{"compound": "TaNbB4", "space_group": "P6/mmm", "system": "2 + 2 superlattice", "method": "BEEF-vdW", "single-crystal elastic constant C33 [GPa]": 433.9, "single-crystal elastic constant C44 [GPa]": 217.6, "Poisson's ratio (Voigt–Reuss–Hill average)": 0.223, "aggregate compressional wave velocity V_P [km s⁻¹]": 7.729, "S-wave velocity of the polycrystalline material [km s⁻¹]": 4.618, "Debye temperature from elastic constants [K]": 724.8}
{"compound": "orthorhombic diindium sulfide", "space_group": "Cmcm", "method": "PBEsol", "ΔH_f [eV atom⁻¹]": -0.31}